Calculated properties

According to r2SCAN, the (010) surface of YNiAl3 in Pnma (6.0 Å film) has a surface energy per unit area of 1.60 J/m². At the WC level, a Rh$_{9}$Sc$_{2}$La(100) slab in C2/m (8.4 Å film) (remark: doubtful: it includes the strain energy of another functional's geometry) shows a surface energy per unit area of 2.12 J/m². At the HSE06 level, the (1 0 0) facet of CaPtH4 in Immm, No. 71 (11.6 Å film) shows a surface energy per unit area of 0.53 J/m². At the PBEsol level, an AgNbHf$_{2}$(110) slab in P4/mmm (7.1 Å film) shows a surface energy per unit area of 1.98 J/m². At the PBEsol level, the (10-10) surface of MgCuAs in P63mc (14.2 Å film) shows a surface energy per unit area of 1.17 J/m². According to PBEsol, an AgAu$_{5}$Pd$_{6}$(001) slab in P2/m (13.7 Å film) has a surface energy per unit area of 1.32 J/m². According to LDA, a NiLa$_{3}$Si$_{3}$(010) slab in Imm2 (8.7 Å film) (remark: doubtful: it includes the strain energy of another functional's geometry) has a surface energy per unit area of 1.45 J/m². According to PBEsol, a SnIn$_{4}$Te$_{5}$(100) slab in I4/mmm (4.4 Å film) has a surface energy per unit area of 0.25 J/m². At the optPBE-vdW level, a Cu$_{3}$Ge(311) slab in Pm$\bar{3}$m (11.0 Å film) (remark: doubtful: it includes the strain energy of another functional's geometry) shows a surface energy per unit area of 1.17 J/m². According to MACE-MPA-0 (machine-learned potential), a Zr$_{8}$Sc(001) slab in I4/mmm (4.4 Å film) has a surface energy per unit area of 1.20 J/m². According to r2SCAN, a Sn$_{3}$Se$_{4}$(110) slab in C2/m (7.6 Å film) has a surface energy per unit area of 0.24 J/m². According to HSE06, a Ni$_{3}$Fe$_{7}$(100) slab in C2/m (12.6 Å film) (remark: doubtful: it includes the strain energy of another functional's geometry) has a surface energy per unit area of 1.91 J/m².